Simulation summary

the study of adsorption in HSE06+D4 (starting from r2SCAN's structures) gives the (010) surface of MgZn3O4 in Cm (remark: at this coverage) an energy change on hydrogen adsorption using the HSE06 hybrid functional with Grimme's D4 dispersion of 0.564 eV.

the study of adsorption in HSE06+D4 (starting from r2SCAN's structures) predicts that the Ti₃TlC(100) surface in Pm-3m has an energy change on hydrogen adsorption using the HSE06 hybrid functional with Grimme's D4 dispersion of -1.10 eV.

the study of adsorption in HSE06+D4 (starting from r2SCAN's structures) gives the Hf₂GaSb₃(001) surface in P-4m2 an energy change on hydrogen adsorption using the HSE06 hybrid functional with Grimme's D4 dispersion of -0.08 eV.

the study of adsorption in HSE06+D4 (starting from r2SCAN's structures) predicts that the Ti₃MoB₄(012) surface in Pm (remark: on one of two sides that nearly tie) has an energy change on hydrogen adsorption using the HSE06 hybrid functional with Grimme's D4 dispersion of -1.24 eV.

the study of adsorption in HSE06+D4 (starting from r2SCAN's structures) predicts that the (0001) surface of Cu3PO4 in P-3m1 has an energy change on hydrogen adsorption using the HSE06 hybrid functional with Grimme's D4 dispersion of 1.08 eV.

the study of adsorption in HSE06+D4 (starting from r2SCAN's structures) gives the InHf₃N₂(10-10) surface in P6₃/mmc an energy change on hydrogen adsorption using the HSE06 hybrid functional with Grimme's D4 dispersion of -0.84 eV, an energy change on nitrogen adsorption using the HSE06 hybrid functional with Grimme's D4 dispersion of -1.65 eV and a HSE06-D4 adsorption energy of H relative to that of N of 0.82 eV.

the study of adsorption in HSE06+D4 (starting from r2SCAN's structures) gives the NiRhAs(111) surface in P4/nmm an energy change on hydrogen adsorption using the HSE06 hybrid functional with Grimme's D4 dispersion of -0.89 eV, an energy of adsorption of CO from the D4-corrected HSE06 hybrid functional of -2.17 eV and a hydrogen adsorption energy minus CO adsorption energy from HSE06 with the D4 dispersion correction of 1.28 eV.

the study of adsorption in HSE06+D4 (starting from r2SCAN+rVV10's structures) predicts that the BiGeTe₃(0001) surface in P-31m (remark: at this coverage) has an energy change on hydrogen adsorption using the HSE06 hybrid functional with Grimme's D4 dispersion of 1.38 eV.

the study of adsorption in HSE06+D4 (starting from r2SCAN's structures) gives the Ti₂NbC₃(010) surface in Pnma an energy change on hydrogen adsorption using the HSE06 hybrid functional with Grimme's D4 dispersion of -0.27 eV.

the study of adsorption in HSE06+D4 (starting from r2SCAN's structures) gives the (001) surface of Hf2GeAs3 in P-4m2 an energy change on hydrogen adsorption using the HSE06 hybrid functional with Grimme's D4 dispersion of -0.52 eV and a HSE06-D4 adsorption energy of H relative to that of N of -1.03 eV.

the study of adsorption in HSE06+D4 (starting from r2SCAN's structures) gives the Hf₂NiGa₃(20-1) surface in Cm (remark: on one of two sides that nearly tie) an energy change on hydrogen adsorption using the HSE06 hybrid functional with Grimme's D4 dispersion of -0.58 eV.

the study of adsorption in HSE06+D4 (starting from r2SCAN's structures) predicts that the (20-1) surface of La8P4Se3 in C2/m has an energy change on hydrogen adsorption using the HSE06 hybrid functional with Grimme's D4 dispersion of -0.96 eV.

the study of adsorption in HSE06+D4 (starting from r2SCAN's structures) predicts that the TiV₃(001) surface in P4/nmm has an energy change on hydrogen adsorption using the HSE06 hybrid functional with Grimme's D4 dispersion of -1.02 eV.

the study of adsorption in HSE06+D4 (starting from r2SCAN's structures) predicts that the ZrRuSi(11-21) surface in P-62m has an energy change on hydrogen adsorption using the HSE06 hybrid functional with Grimme's D4 dispersion of -1.41 eV.

the study of adsorption in HSE06+D4 (starting from r2SCAN's structures) gives the HfZrO(011) surface in P2₁/c an energy change on hydrogen adsorption using the HSE06 hybrid functional with Grimme's D4 dispersion of -0.92 eV.

the study of adsorption in HSE06+D4 (starting from r2SCAN's structures) gives the (001) surface of Ti4CO5 in C2/m an energy change on hydrogen adsorption using the HSE06 hybrid functional with Grimme's D4 dispersion of -0.54 eV.

the study of adsorption in HSE06+D4 (starting from r2SCAN's structures) gives the (51-1) surface of Pd8SbAs2 in C2/m an energy change on hydrogen adsorption using the HSE06 hybrid functional with Grimme's D4 dispersion of -0.59 eV, an energy change on sulfur adsorption using the HSE06 hybrid functional with Grimme's D4 dispersion of -1.78 eV and a HSE06-D4 adsorption energy of H relative to that of S of 1.19 eV.

the study of adsorption in HSE06+D4 (starting from r2SCAN's structures) gives the Ba₃CrO₆(110) surface in Cmc2₁ an energy change on hydrogen adsorption using the HSE06 hybrid functional with Grimme's D4 dispersion of -1.57 eV.

the study of adsorption in HSE06+D4 (starting from r2SCAN's structures) gives the W₃B₂(112) surface in I4₁/amd an energy change on hydrogen adsorption using the HSE06 hybrid functional with Grimme's D4 dispersion of -0.915 eV.

the study of adsorption in HSE06+D4 (starting from r2SCAN's structures) gives the ZrTi₅N₆(131) surface in C2/m an energy change on hydrogen adsorption using the HSE06 hybrid functional with Grimme's D4 dispersion of -0.19 eV, an energy of adsorption of OH from the D4-corrected HSE06 hybrid functional of -1.67 eV and a hydrogen adsorption energy minus OH adsorption energy from HSE06 with the D4 dispersion correction of 1.47 eV.

the study of adsorption in HSE06+D4 (starting from r2SCAN's structures) predicts that the Ta₂BeB(100) surface in P2₁/m has an energy change on hydrogen adsorption using the HSE06 hybrid functional with Grimme's D4 dispersion of -1.43 eV.

the study of adsorption in HSE06+D4 (starting from r2SCAN's structures) predicts that the wolframite indium niobate(010) surface has an energy change on hydrogen adsorption using the HSE06 hybrid functional with Grimme's D4 dispersion of 0.29 eV.

the study of adsorption in HSE06+D4 (starting from r2SCAN+rVV10's structures) gives the Cu₂HgSnSe₃S(221) surface in Cm (slab: large) (remark: on one of two sides that nearly tie) an energy change on hydrogen adsorption using the HSE06 hybrid functional with Grimme's D4 dispersion of -0.18 eV.

the study of adsorption in HSE06+D4 (starting from r2SCAN's structures) gives the CaCu₄As₃(102) surface in P4/mmm an energy change on hydrogen adsorption using the HSE06 hybrid functional with Grimme's D4 dispersion of -0.08 eV, an energy of adsorption of CO from the D4-corrected HSE06 hybrid functional of -0.58 eV and a hydrogen adsorption energy minus CO adsorption energy from HSE06 with the D4 dispersion correction of 0.50 eV.

the study of adsorption in HSE06+D4 (starting from r2SCAN's structures) predicts that the C40 tantalum disilicide(10-11) surface has an energy change on hydrogen adsorption using the HSE06 hybrid functional with Grimme's D4 dispersion of -0.272 eV.

the study of adsorption in HSE06+D4 (starting from r2SCAN's structures) predicts that the SmAgO₂(01-12) surface in R-3m has an energy change on hydrogen adsorption using the HSE06 hybrid functional with Grimme's D4 dispersion of 0.105 eV.

the study of adsorption in HSE06+D4 (starting from r2SCAN's structures) predicts that the Ta₃Si₂(211) surface in P4/mbm has an energy change on hydrogen adsorption using the HSE06 hybrid functional with Grimme's D4 dispersion of -1.18 eV, an energy change on sulfur adsorption using the HSE06 hybrid functional with Grimme's D4 dispersion of -3.45 eV and a HSE06-D4 adsorption energy of H relative to that of S of 2.27 eV.

the study of adsorption in HSE06+D4 (starting from r2SCAN's structures) predicts that the (001) surface of Y5Cu2Bi in I4/mcm has an energy change on hydrogen adsorption using the HSE06 hybrid functional with Grimme's D4 dispersion of -1.12 eV, an energy of adsorption of CH₃ from the D4-corrected HSE06 hybrid functional of -0.22 eV and a hydrogen adsorption energy minus CH₃ adsorption energy from HSE06 with the D4 dispersion correction of -0.90 eV.

the study of adsorption in HSE06+D4 (starting from r2SCAN's structures) gives the tetrapalladium sulfide(112) surface in P-42₁c an energy change on hydrogen adsorption using the HSE06 hybrid functional with Grimme's D4 dispersion of -0.77 eV.

the study of adsorption in HSE06+D4 (starting from r2SCAN's structures) predicts that the (001) surface of NaNi4As3 in P4/mmm has an energy change on hydrogen adsorption using the HSE06 hybrid functional with Grimme's D4 dispersion of -0.177 eV, an energy of adsorption of CO from the D4-corrected HSE06 hybrid functional of -0.60 eV and a hydrogen adsorption energy minus CO adsorption energy from HSE06 with the D4 dispersion correction of 0.43 eV.

the study of adsorption in HSE06+D4 (starting from r2SCAN's structures) gives the (001) surface of BaSc2Bi2O in P4/mmm an energy change on hydrogen adsorption using the HSE06 hybrid functional with Grimme's D4 dispersion of 0.70 eV.

the study of adsorption in HSE06+D4 (starting from r2SCAN's structures) gives the (010) surface of HfTi2C3 in Immm an energy change on hydrogen adsorption using the HSE06 hybrid functional with Grimme's D4 dispersion of -0.94 eV, an energy change on nitrogen adsorption using the HSE06 hybrid functional with Grimme's D4 dispersion of -0.40 eV and a HSE06-D4 adsorption energy of H relative to that of N of -0.54 eV.